Calculated properties

At the r²SCAN level, the (100) facet of CuGaSnS₄ in I4̄, #82 shows a γ_surf of 0.58 J m⁻². According to r²SCAN, the (112) facet of D023 MnPd₃ has a γ_surf of 1.68 J m⁻². According to r²SCAN, the (102) surface of LaWBO6 in P21 has a γ_surf of 0.82 J m⁻². According to r²SCAN, the (0001) surface of BiNi2InO6 in R3 has a γ_surf of 1.15 J m⁻². According to r²SCAN, the (001) facet of ordered Hf₁.₅Ti₀.₅N in Amm2, #38 has a γ_surf of 2.27 J m⁻². According to r2SCAN+rVV10, the (130) surface of LaSnBi in Cmcm has a γ_surf of 0.88 J m⁻². According to r2SCAN+rVV10, the (110) facet of ordered Hg₀.₂₅Cd₀.₇₅Te in P4̄3m, #215 has a γ_surf of 0.34 J m⁻². According to r²SCAN, the (100) facet of Hf₄NiGe₄ in C2/m, #12 (spin polarization neglected) has a γ_surf of 1.66 J m⁻². At the r2SCAN+rVV10 level, the (011) facet of orthorhombic Sr₂Si shows a γ_surf of 0.74 J m⁻². According to r²SCAN, the (114) facet of La₃Ni₂B₂N₃ in I4/mmm, #139 (spin polarization neglected) has a γ_surf of 1.17 J m⁻². According to r²SCAN, the (112̄0) facet of HfNi₆Si₄ in R3̄m, #166 has a γ_surf of 1.91 J m⁻². At the r²SCAN level, the (010) facet of Y₂NiIn₂Sn₄ in Cmmm, #65 (spin polarization neglected) shows a γ_surf of 0.77 J m⁻². At the r²SCAN level, the (101̄0) facet of YMgPd in P6̄2m, #189 shows a γ_surf of 1.14 J m⁻². At the r2SCAN+U+rVV10 level, the (001) facet of Ca₂TaMoO₆ in P2₁/c, #14 shows a γ_surf of 1.65 J m⁻². According to r²SCAN, the (401̄) facet of KTa₂Te₄ in C2/m, #12 has a γ_surf of 0.23 J m⁻². According to r²SCAN, the (110) facet of ordered Mg₀.₂₅Cd₀.₂₅Zn₀.₅O in I4̄2m, #121 has a γ_surf of 1.16 J m⁻².